Computed values

tetragonal FePt4Ni4 intermetallic (space group I4/mmm) was studied in DFT-HSE06 (remark: doubtful: it includes the strain energy of another functional's geometry), where its ΔEf equals -0.36 eV per atom. hexagonal lanthanum gold silicide LaAuSi (space group P-6m2) was studied in MS1 (remark: doubtful: it includes the strain energy of another functional's geometry), where its ΔEf equals -0.87 eV per atom. monoclinic ordered Ga0.75Al0.25N (space group Cm) was studied in DFT-r2SCAN, where its ΔEf equals -0.93 eV per atom. monoclinic Cs4Pd2TeSe3 (space group Pm) was studied in r2SCAN+D3(BJ), where its ΔEf equals -1.02 eV per atom. Ni5In (space group Cmmm) was studied in PET-OMat-S (machine-learned potential), where its ΔEf equals -0.02 eV per atom. Within DFT-HSE06, monoclinic MnAg7AuCu2 intermetallic (space group Cm) (remark: doubtful: it includes the strain energy of another functional's geometry) is found to have a ΔEf of 0.02 eV per atom. Within vdW-DF3-opt2, trigonal Mg6Pd2Cu intermetallic (space group P-3m1) (remark: doubtful: it includes the strain energy of another functional's geometry) is found to have a ΔEf of -0.35 eV per atom. Within rev-vdW-DF2, monoclinic Se2PtS6 (space group C2/m) is found to have a ΔEf of -0.07 eV per atom. Pt3In8Ga (space group Pm-3m) was studied in DFT-HSE06 (remark: doubtful: it includes the strain energy of another functional's geometry), where its ΔEf equals -0.48 eV per atom. rhombohedral manganese nickel selenide MnNiSe3 (space group R-3) was studied in mBEEF (remark: not the ground state; doubtful: it includes the strain energy of another functional's geometry), where its ΔEf equals -0.30 eV per atom. Within DFT-HSE06, monoclinic MgZnGe4O10 (space group C2) is found to have a ΔEf of -1.87 eV per atom. orthorhombic tantalum vanadium selenide TaVSe5 (space group Pmn2_1) was studied in rev-vdW-DF2, where its ΔEf equals -0.35 eV per atom.